Calculated properties

Compound & Space group & System & measured & Functional & Work function φ [eV] \\
\hline
Al3Cu2Rh & P4/mmm & (110)-oriented surface, thickness t = 10.7 Å & - & PBEsol & 4.7 \\
hcp Al & - & (10-11)-oriented surface, thickness t = 15.3 Å & Al (Fm-3m): work function = 4.25 eV (approximate value) & r2SCAN+D3(BJ)-ATM & 4.2 \\